First-principles data

[LAK on r²SCAN geometries] InGaZnO4 (amorphous, quench rate = 270 K/ps), O atom (bonded to 3 In and 1 Ga at 1.82 to 2.24 Å), defect-free, quenched sample 7 (remark: such values missed their lab check; a learned potential made the glass): quadrupole coupling C_Q of ¹⁷O = -2.50 MHz